{"compound": "Ba7Sb4O", "space_group": "C2/m, #12", "system": "neutral vacant Sb site (8-fold site), 36 atoms/cell", "method": "LDA", "theoretical max. energy gap near EF [eV]": 0.581, "theoretical E_gap (HOMO-LUMO) [eV]": 0.000}
{"compound": "LaScSe2", "space_group": "R-3m", "system": "(11-20) surface, 15.9 Å film", "method": "HSE12s", "E_vac − EF [eV]": 2.63}
{"compound": "PdLaP", "space_group": "P63/mmc, #194", "system": "(11-20) facet, 8.5 Å thick film", "method": "r2SCAN", "average nearest-neighbour interatomic distance [Å]": 2.613, "film thickness (nucleus to nucleus) [Å]": 6.408, "minimum distance between any two atoms [Å]": 2.411}
{"compound": "Au3Co2Hf3", "space_group": "P-62m, #189", "method": "r2SCAN", "density of states within about 0.2 eV of the Fermi energy [states/eV per atom]": 0.544}
{"compound": "Al2Ir2Fe2MnTi", "space_group": "P-4m2, #115", "system": "neutral vacant Ti site, 32 atoms per supercell, pure elements as reference", "method": "PBEsol", "remark": "doubtful", "defect formation energy [eV]": 4.03}
{"compound": "Cu7Au6", "space_group": "R-3m, #166", "system": "(10-11) facet, 4.2 Å thick film", "method": "r2SCAN", "theoretical bandgap energy [eV]": 0.00}
{"compound": "Li2MgIr", "space_group": "P-43m", "method": "HSE06", "density of states within about 0.4 eV of the Fermi energy [states/eV per atom]": 0.259}
{"compound": "AlPd2LaMg", "space_group": "P4/nmm, #129", "system": "(1 0 0) facet, 12.8 Å thick film", "method": "LDA", "remark": "doubtful: it includes the strain energy of another functional's geometry", "surface formation energy [J m⁻²]": 1.17}
{"compound": "LiAuP2", "space_group": "Cc", "system": "Cu substituting for Au, 1 in 10", "method": "HSE06", "substitutional energy [eV]": 0.45}
{"compound": "VTiO4", "space_group": "C2221, #20", "system": "(1 1 0) facet, 13.8 Å thick film", "method": "SevenNet-0 (machine-learned potential)", "surface formation energy [J m⁻²]": 0.63}
{"compound": "kyanite (Al2SiO5)", "system": "Al-site W (site 1 of 4), 1 of 8 replaced", "method": "RS-DDH", "theoretical E_gap (HOMO-LUMO) [eV]": 4.854, "net spin magnetisation per cell [μB]": 3, "maximum local spin moment [μB]": 1.655}
{"compound": "NiPt2Si4", "space_group": "R-3m, #166", "system": "neutral vacant Si site (9-fold site), 28 atoms per supercell, pure elements as reference", "method": "BEEF-vdW", "defect formation energy [eV]": 1.42}